Calculated properties

r2SCAN+rVV10 gives ordered Ge0.5Si0.5As (P6_3mc, no. 186) a volume per atom of 24 Å^3/atom. r²SCAN gives CaZnSn3O8 (P6_3mc, no. 186) a volume per atom of 13 Å^3/atom.